cubic gallium monoarsenide, complex formed by an arsenic vacancy and magnesium replacing gallium, q = +1, S = 1/2, approximately C_3v symmetry; hybrid DFT (HSE06) (remark: this charge is never the stable one; not fully relaxed); total spin population on the As atoms 0.21 electrons; total spin population on the Ga atoms 0.65 electrons; total spin population on the Mg atoms 0.14 electrons